compound & space group & system & method & result \\
\hline
zinc beryllium oxide (ZnBe$_{2}$O$_{3}$) & Cmc2$_{1}$ & (010) slab & DFT (r2SCAN) & surface energy 1.33 J/m2 \\
zirconium copper germanide (ZrCuGe) & Pnma & - & DFT (PBEsol) & mean energy of a set of vacancies 1.89 eV \\
cesium uranate & Pnma & - & r²SCAN+rVV10 & volume 21.7 Å³/atom \\
Li8Sr2Al2Sb2Se5 & R-3m & - & hybrid DFT (HSE06) & computed band gap 1.54 eV \\